Co3Cr2F15 [C2/c] by r²SCAN+U fit to orders, Monte Carlo => Néel temperature by the fit to orders 246 K
Mn2CrBrCl5 [Pmn21], transition: Néel by r²SCAN+U+rVV10 fit to orders, Monte Carlo => Néel temperature by the fit to orders 76 K
cesium tetrafluoromanganate(II) [I4/mmm] by r²SCAN+U fit to orders, Monte Carlo => Néel temperature by the fit to orders 27 K
CoFeF6 [P21/c], transition: Néel by r²SCAN+U fit to orders, Monte Carlo => Néel temperature by the fit to orders 409 K